Computed values

DFT (LDA) predicts that HfWTiN3 (P-3m1, No. 164) has a density of states within about 0.4 eV of the Fermi level of 0.458 states/eV per atom.

AM05 predicts that Ta2GaB (R3m) (remark: doubtful: it includes the strain energy of another functional's geometry) has a formation energy of -0.49 eV per atom.